Computed values

r2SCAN with spin–orbit coupling run on Li3VO4·6H2O (space group R3, #146), holes (remark: The holes are so heavy that they may hop rather than move in bands, which the calculation assumes) finished: thermoelectric power (TEP) at 300 K with doping of 1e+18 per cubic centimetre = 841 μV K⁻¹, thermoelectric power (TEP) at 300 K with doping of 1e+19 per cubic centimetre = 642 μV K⁻¹, thermoelectric power (TEP) at 300 K with doping of 1e+20 per cubic centimetre = 444 μV K⁻¹, thermoelectric power (TEP) at 300 K with doping of 1e+21 per cubic centimetre = 245 μV K⁻¹
r2SCAN with spin–orbit coupling run on potassium gold chloride (KAuCl4) (space group P21/c, #14), holes (remark: The undoped crystal's own electrons and holes change the coefficient by 10 μV/K or more up to 10¹⁸ per cm³ at 900 K, and the second set's often at heavier doping and lower temperature too. Those values hang on the gap, and on giving electrons and holes the same relaxation time. r2SCAN usually makes a gap too narrow. HSE06 gives these bands a gap of 2.59 eV; The holes are so heavy that they may hop rather than move in bands, which the calculation assumes) finished: thermoelectric power (TEP) at 300 K with doping of 1e+18 per cubic centimetre = 671 μV K⁻¹, thermoelectric power (TEP) at 300 K with doping of 1e+19 per cubic centimetre = 473 μV K⁻¹, thermoelectric power (TEP) at 300 K with doping of 1e+20 per cubic centimetre = 276 μV K⁻¹, thermoelectric power (TEP) at 300 K with doping of 1e+21 per cubic centimetre = 85 μV K⁻¹
r2SCAN with spin–orbit coupling run on lithium barium magnesium silicide (Li2BaMg2Si2) (space group R-3m, #166), electrons (remark: The undoped crystal's own electrons and holes change the coefficient by 10 μV/K or more up to 10²⁰ per cm³ at 300 K, up to 10²⁰ at 600 K and up to 10²⁰ at 900 K, and the second set's often at heavier doping and lower temperature too. Those values hang on the overlap, and on giving electrons and holes the same relaxation time. r2SCAN can close a real gap. HSE06 gives these bands no gap) finished: thermoelectric power (TEP) at 300 K with doping of 1e+18 per cubic centimetre = -20 μV K⁻¹, thermoelectric power (TEP) at 300 K with doping of 1e+19 per cubic centimetre = -24 μV K⁻¹, thermoelectric power (TEP) at 300 K with doping of 1e+20 per cubic centimetre = -55 μV K⁻¹, thermoelectric power (TEP) at 300 K with doping of 1e+21 per cubic centimetre = -29 μV K⁻¹
HSE06 with spin–orbit coupling run on BaCu2SnSeS3 (space group P1), holes finished: thermoelectric power (TEP) at 300 K with doping of 1e+18 per cubic centimetre = 510 μV K⁻¹, thermoelectric power (TEP) at 300 K with doping of 1e+19 per cubic centimetre = 316 μV K⁻¹, thermoelectric power (TEP) at 300 K with doping of 1e+20 per cubic centimetre = 151 μV K⁻¹, thermoelectric power (TEP) at 300 K with doping of 1e+21 per cubic centimetre = 76 μV K⁻¹